## monolayer GeSe in the SnS structure, at -2% strain along the zigzag axis with the other axis held, in a form with no polar shift, on the polar form's lattice
r2SCAN+rVV10 results
remark: not checked against measurements; the gap closes away from the polar form, so it's sensitive to the k-mesh
total energy with respect to the polar structure: 560.25 meV per 4-atom cell

## monolayer SnSe in the SnS structure, at -2% strain along the zigzag axis with the other axis held, in a form with the polar displacement turned along the zigzag axis, on the polar form's lattice
r²SCAN results
remark: not checked against measurements
total energy with respect to the polar structure: 143.90 meV per 4-atom cell

## 1L-SnS (SnS-type), at -2% strain along the armchair axis with the other axis held, in a form with the polar displacement turned along the zigzag axis, on the polar form's lattice
r²SCAN results
remark: not checked against measurements
total energy with respect to the polar structure: 155.28 meV per 4-atom cell

## monolayer GeS in the SnS structure, at -2% biaxial strain, in a form with the polar displacement turned along the zigzag axis, on the polar form's lattice
r2SCAN+rVV10 results
remark: not checked against measurements; the gap closes away from the polar form, so it's sensitive to the k-mesh
total energy with respect to the polar structure: 773.01 meV per 4-atom cell